Computed values

| compound | case | method | remark | ¹⁷O quadrupole coupling constant (C_Q) [MHz] |
|---|---|---|---|---|
| amorphous In-Ga-Zn oxide (In:Ga:Zn = 1:4:1) | O atom (bonded to 2 Ga and 1 Zn at 1.82 to 1.93 Å), defect-free, quenched sample 6 | r2SCAN with semicore states | such values missed their lab check; a learned potential made the glass | 5.98 |
| amorphous oxide of Ga and Zn in the atomic ratio 1:1 | O atom (bonded to 2 Ga and 1 Zn at 1.84 to 2.11 Å), melt-quench model no. 4, without defects | LAK on r2SCAN geometries | such values missed their lab check; a learned potential made the glass; the sign means little, as η is near 1 | -3.99 |
| amorphous oxide of In and Zn in the atomic ratio 2:1 | O atom (bonded to 3 In and 1 Zn at 2.09 to 2.38 Å), melt-quench model no. 7, without defects | LAK on r2SCAN geometries | such values missed their lab check; a learned potential made the glass | 3.59 |
| amorphous In-Ga-Zn oxide (In:Ga:Zn = 1:3:6) | O atom (bonded to 1 In, 2 Ga and 1 Zn at 1.90 to 2.18 Å), defect-free, quenched sample 5 | LAK on r2SCAN geometries | such values missed their lab check; a learned potential made the glass | -1.88 |
| amorphous oxide of Ga and Zn in the atomic ratio 2:1 | O atom (bonded to 3 Ga; 2.75 Å from the defect) at an O vacancy (charge +2; the missing O was bonded to 2 Ga and 1 Zn; nearest metals Ga at 2.3 Å, Ga at 2.5 Å, Ga at 2.6 Å, Zn at 3.1 Å and Ga at 3.4 Å) | LAK on r2SCAN geometries | such values missed their lab check; a learned potential made the glass | 5.44 |
| Ga2O3 (amorphous) | O atom (bonded to 3 Ga; 2.69 Å from the defect) (the higher in coupling of 2 such) at an O vacancy holding one H (charge +1; as H on metal; the missing O was bonded to 3 Ga; nearest metals Ga at 2.0 Å, Ga at 2.0 Å, Ga at 2.2 Å, Ga at 3.1 Å and Ga at 3.3 Å) | LAK on r2SCAN geometries | such values missed their lab check; a learned potential made the glass | 5.81 |
| amorphous In-Ga-Zn-O (In:Ga:Zn = 1:2:1) | O atom (bonded to 1 In and 2 Ga; 2.88 Å from the defect) at an O vacancy holding one H (charge +1; as H on metal; the missing O was bonded to 1 In and 2 Ga; nearest metals Ga at 1.8 Å, In at 2.3 Å, Zn at 2.8 Å, Zn at 2.8 Å and Zn at 3.1 Å) | HSE06 on r2SCAN geometries | such values missed their lab check; a learned potential made the glass | 6.22 |
| amorphous In-Ga-Zn-O (In:Ga:Zn = 2:3:1) | O atom (bonded to 1 Ga and 2 Zn; 2.44 Å from the defect) at interstitial H (charge -1; as a hydroxyl; nearest metals Zn at 2.4 Å, Zn at 2.5 Å, In at 2.6 Å, Ga at 2.9 Å and Ga at 3.3 Å) | HSE06 on r2SCAN geometries | such values missed their lab check; a learned potential made the glass; metals trap two of the electrons, and in HSE06 such forms are almost never as stable as charge +1; includes a lasting rearrangement of the glass | 4.39 |